Computed values

At the r²SCAN level, a P antisite on the In site (P(In)) in InP (net spin 0 μB at charge +2 and 1 μB at charge +1) shows a configuration-coordinate difference ΔQ between the q = +2 and q = +1 equilibrium geometries of 3.35 amu^½ Å and a peak atomic displacement for the +2/+1 charge-state pair of 0.25 Å.

According to rev-vdW-DF2, a bilayer of GaSe-type GaInSe2 (Se-Ga-In-Se from the bottom) in AbbA BccB stacking (sites lettered from the bottom, anions in capitals) (remark: not checked against measurements) has a potential step ΔV (upper minus lower vacuum) of -394.9 mV, an interlayer shear phonon frequency with the layers treated as rigid of 13.4 cm-1 and an interlayer breathing frequency ω_LB in the rigid-layer model of 23.7 cm-1.